At the r2SCAN+SOC level, a Re_Cr center in AlB2-type chromium diboride [#191] (1 in 8) shows a density of states within about 0.4 eV of the Fermi energy of 0.354 states/eV per atom, a total spin moment m_s of the cell of 14.86 μ_B, a maximum atom-resolved spin moment of 2.297 μ_B and a largest magnitude of the atomic orbital moment μ_L of 0.078 μ_B. At the HSE06 level, the (010) surface of lead(IV) oxide [#58] (12.5 Å film) shows a calculated minimum vertical band gap of 1.178 eV. According to rev-vdW-DF2, TaNb₂WSe₈ [#25] has a density of states within about 0.4 eV of the Fermi energy of 0.611 states/eV per atom. At the PBEsol level, a Ti_Hf center in HfFe₅ [#216] (1 in 4) shows a density of states within about 0.4 eV of the Fermi energy of 0.970 states/eV per atom, a near-E_F spin polarization of -24.10 %, a total spin moment m_s of the cell of 39.22 μ_B and a maximum atom-resolved spin moment of 2.819 μ_B.